Simulation summary

Calculations on Br4Ge [#14] ((001) biaxial strain, ε = +1.5%) with HSE06@PBE yield a calculated smallest direct gap of 4.236 eV. As measured, HfO3Pb (orthorhombic perovskite, Pbam) has a bulk modulus of 142 GPa. Calculations on cubic HfO3Pb with PBEsol yield a bulk modulus of 181 GPa.